At the r2SCAN molecular dynamics level, the recoil ejection of O from the surface of adsorbate-free amorphous Al2O3 (T = 0 K, cell area A = 1.11 nm², E_recoil = 12.44 eV, outward and ⊥ surface, O bound to 3 substrate Al atoms, height −0.71 Å relative to the topmost atom, single trajectory) (remark: a learned potential made the glass) shows an upward displacement of the O atom at 50.77 fs of 3.51 Å and an upward displacement of the O atom at 64.24 fs of 4.06 Å.
At the ωB97M-V/SMD//B3LYP-D4 level, the aqueous cleavage of the Si-O bond of SiH(GeH3)2-OH (a cluster model of SiGe) by water (helped by H3PO4) (3 further explicit waters, etchant at 1 mol/L, associative path) (remark: this method missed its lab check; in ωB97M-V/SMD it lies below a neighboring minimum, so is no barrier from that side) shows a free energy of the second transition state (Si–O bond breaking and hydrogen transfer) with respect to the isolated reactants at 25 °C of 59.3 kJ/mol.
According to r2SCAN+rVV10//rev-vdW-DF2, the reaction Hf(N(CH3)2)3Cp(g) + 2 SiH4(g) → HfSi2(s) + 4 C2H4(g) + 3 HCN(g) + 6 H2(g) (remark: this method missed its lab check, putting depositions too far uphill) has a reaction energy (electronic) of 8.72 eV, a reaction free energy at 200 °C with each gas at 1 bar of 1.03 eV, a reaction free energy at 300 °C with each gas at 1 bar of -0.36 eV and a reaction free energy at 400 °C with each gas at 1 bar of -1.76 eV.
According to r2SCAN on HSE06 geometries, the silicon-carbon pair (SiN–CN) in β-trisilicon tetranitride (P6_3/m) (charge -1, spin 1/2, on the N site with 3 Si at a mean 1.73 Å and the N site with 3 Si at a mean 1.73 Å, about C1 symmetry, nucleus: Si with 3 N at 1.73 to 1.74 Å and 1 Si at 2.19 Å, 3.55 Å from the atom with the most spin) (remark: this charge is never the stable one; the isotropic part lacks core polarization) has a ²⁹Si a_iso of -67.5 MHz and an anisotropic part b of the silicon-29 hyperfine interaction (where A∥ = a + 2b) of -3.13 MHz.
At the r2SCAN+rVV10 level, the reaction La* + 3 Cl* + H2(g) → La vacancy + LaHCl2(g) + HCl(g) at a top La atom (originally bonded to 8 Cl) on (10-10)-oriented LaCl3 surface (periodic surface cell, 1.96 nm² in area) (remark: this method missed its lab check on which materials etch) shows an energy of the overall reaction per atom removed of 7.42 eV.
According to r2SCAN meta-GGA, a Zn atom (bonded to 4 O; 3.82 Å from the defect) at an O vacancy holding one H (charge -1; as H on metal; the missing O was bonded to 4 Zn; nearest metals Zn at 1.6 Å, Zn at 1.8 Å, Zn at 1.8 Å, Zn at 2.5 Å and Zn at 3.4 Å) in amorphous GaZnO_x (Ga/Zn = 1/5) (remark: not checked against measurements; a learned potential made the glass; metals trap two of the electrons, and in HSE06 such forms are almost never as stable as charge +1; without the cell's charged background, about 0.2 eV higher per unit of positive charge; with the core hole its sign may differ) has a Zn 1s binding energy shift in the initial-state approximation, relative to the Zn mean in the pristine film of -0.10 eV and a Zn 1s binding energy shift without final-state effects, relative to the same atom in the absence of the defect of 0.01 eV.
At the HSE06 ΔSCF level, an O atom (bonded to 3 Al at 1.76 to 1.87 Å; 3.2 Å from the defect's centre; 5.0 Å into the amorphous Al2O3 from the interface) at an O vacancy (charge 0; 2.8 Å into the amorphous Al2O3 from the interface) in a stack of Al2O3-covered, arsenic-terminated In0.5Ga0.5As(001) (remark: atoms' shifts narrowly missed their lab check; one small model of the interface; the alloy is an ordered stand-in; not converged with the cell's size) shows an O 1s chemical shift from the average binding energy in the bulk-like region of the amorphous Al2O3 in the absence of the defect of -0.46 eV.
According to r2SCAN-D4/SMD//B3LYP-D4, the aqueous cleavage of the Hf-O bond of Hf(OH)3-OY(OH)2(H2O) (a cluster model of doped or mixed HfO2) by water (microsolvated by 3 additional waters, hydrolysis in pure water) (remark: this method missed its lab check; the metal has fewer neighbors than in many solids, so may react far more easily than its film; the metal may hold too few waters; ωB97M-V's barriers on metals are below measured ones; forms with a further bridge, which can be much lower, were left out) has a ΔG‡(25 °C, largest rise from reactants or any earlier minimum) of 45.6 kJ/mol and a log10 of the per-bond transition state theory rate in s⁻¹ at 25 °C in pure H2O of 4.8.
At the DFT (PBEsol) level, non-polar orthorhombic (Pbcn) HfO2 with N on 1.56% of the anion sites and F on 1.56% of the anion sites (variable-cell relaxation to zero stress, Hf32O62NF supercell) (remark: not checked against measurements) shows an energy relative to the polar orthorhombic Pca2_1 phase of 71.9 meV per formula unit.
At the r2SCAN+rVV10//rev-vdW-DF2 level, the reaction MoBr4* + Si* → MoBr3* + SiBr* on Si-terminated Mo5Si3(110) (remark: this method puts whole depositions too far uphill) shows an energy change of the surface reaction, each species adsorbed on its own of -2.05 eV.
According to r2SCAN+rVV10, the reaction Si-O + HCl → Si-Cl + H-O of one molecule with one Si-O bond in densified SiO2 glass (reacted state of a reactive Si–O bond of 1.65 Å, one chosen for a low product, attacked Si bound to 4 O, leaving O bound to 2 Si, angle 123° to the bond) (remark: the glass is a bond-switching model) has a partial charge of the attacked silicon from Bader analysis of 3.20 e, a Bader effective charge of the departing O atom of -1.48 e, a Bader charge on the Cl atom of the molecule of -0.76 e and a Bader effective charge of the H atom that undergoes transfer of 0.68 e.
At the binary-encounter-Bethe (BEB) theory on G0W0 levels//ωB97X-D3(BJ) level, gaseous AlCl(OtBu) (name: (tert-butoxo)chloroaluminium) (remark: not checked against measurements) shows an electron-impact ionisation rate coefficient for Maxwellian electrons at kT = 2 eV of 4.8e-16 m³/s, an electron-impact ionisation rate coefficient for Maxwellian electrons at kT = 3 eV of 3.9e-15 m³/s, an electron-impact ionisation rate coefficient for Maxwellian electrons at kT = 5 eV of 2.6e-14 m³/s and an electron-impact ionisation rate coefficient for Maxwellian electrons at kT = 10 eV of 1.4e-13 m³/s.